When the neutral O vacancy (V(O)) (site 3 of 3) in LaCuO₃ [P2₁/c] (40-atom cell) is calculated with r2SCANh, the theoretical energy gap between occupied and unoccupied states is 0.945 eV. We ran DFT-PBEsol on RbAgI₂ [I4̄m2] and found that its electron effective mass m* is 0.23 m0. We ran PET-OMat-S+D3(BJ) (machine-learned potential) on a (112̄0) slab of InGa₄P₄As [R3m] (5.9 Å film) and found that its surface energy per unit area is 0.92 J/m². When MoFe₃Co [P1] is calculated with r2SCAN+rVV10 (remark: doubtful), the density of states N(E) averaged over approximately E_F ± 0.4 eV is 0.570 states/eV per atom, the near-E_F spin polarization is -9.40 % and the largest atomic spin magnetic moment is 2.729 μ_B. When a (100) slab of TiFe₂Al₅ [I4/mmm] (5.9 Å film) is calculated with DFT-r2SCAN, the average nearest-neighbor distance is 2.583 angstrom, the distance between the top and bottom atomic planes of the slab is 4.027 angstrom and the shortest interatomic contact is 2.459 angstrom. When the neutral Si vacancy (V(Si)) (next to 1 C) in Si₆CGe₅ [C222] (24-atom cell) is calculated with DFT (LDA), the theoretical energy gap between occupied and unoccupied states is 0.000 eV. We ran rev-vdW-DF2 on TiZrSeO₅ [Pm] and found that its density of states N(E) averaged over approximately E_F ± 0.4 eV is 0.268 states/eV per atom, its near-E_F spin polarization is 23.77 % and its largest atomic spin magnetic moment is 0.106 μ_B. We ran SCAN+rVV10 on BaRu2O6 [Pbam] (remark: doubtful: it includes the strain energy of another functional's geometry) and found that its formation energy is -1.66 eV atom⁻¹.